[PBEsol ΔSCF on r²SCAN+rVV10 geometries] α-cristobalite SiO2(101) with 4.9 Q³ silanols/nm², O atom (in C4H11O3Si; bonded to C and Si) of the adsorbed product of the step O-Si(OEt)3* + H2O → O-Si(OH)(OEt)2* + EtOH (earlier: Si(OEt)4 binds at O-H and loses OEt as EtOH), 0.61 nm⁻² coverage (remark: its lab check passed, but had no case like this; the product may have lower forms): oxygen 1s ionisation energy referred to the adsorbate-free surface's vacuum level after calibration against a single measured line = 537.99 eV, O 1s chemical shift referenced to the substrate's own O 1s line = 0.05 eV
[PBEsol ΔSCF on r²SCAN+rVV10 geometries] hydroxylated m-HfO2(-111) with terminal and bridging OH coverages of 2.3 and 2.3 nm⁻², surface O atom (bonded to 3 Hf, and to Si of the adsorbate; 0.9 Å below the adsorbate-free surface's top heavy atom) beside intact adsorbed SiPh(OMe)3, 0.76 nm⁻² coverage (remark: its lab check passed, but had no case like this): oxygen 1s ionisation energy referred to the adsorbate-free surface's vacuum level after calibration against a single measured line = 535.79 eV, O 1s chemical shift referenced to the substrate's own O 1s line = 0.44 eV
[HSE06 ΔSCF on r²SCAN+rVV10 geometries] a-Al2O3 (7.2 OH/nm²), surface O atom (bonded to 3 Al, and to Hf of the adsorbate; 1.8 Å below the adsorbate-free surface's top heavy atom) beside intact adsorbed HfF4, 0.90 nm⁻² coverage (remark: its lab check passed, but had no case like this; one small patch, and a learned potential made the glass; the surface is metastable, as it has a lower form; a bond of the surface opens): oxygen 1s ionisation energy referred to the adsorbate-free surface's vacuum level after calibration against a single measured line = 536.02 eV, O 1s chemical shift referenced to the substrate's own O 1s line = 0.03 eV